Computed values

Crystal	Space group	System	Theory	Result	observed
RbReN3Cl5	#71	-	r2SCAN+rVV10	volume per atom 26.0 A^3/atom	-
MnO	#31	transition: Néel	PBE force theorem, Monte Carlo	Néel temperature T_N from force-theorem exchange parameters 403 K	MnO (Fm-3m): Néel temperature = 122 K (bulk)
Ce4C2Cl5	#71	-	r2SCAN+rVV10	largest site-resolved magnetic moment 0.97 μB; magnetization 0.00 T; absolute DOS spin polarization at EF 0.0 %; magnetic energy difference ΔE = E_other − EFM (lowest-energy other order) -8 meV per magnetic atom	-
Sr4Fe4O11	#123	-	r2SCAN meta-GGA	mass density 5.50 g/cm^3; energy above the convex hull of competing phases 25 meV/atom; atomization energy per atom 5.33 eV/atom; density of states at the Fermi energy 0.11 per eV per atom	-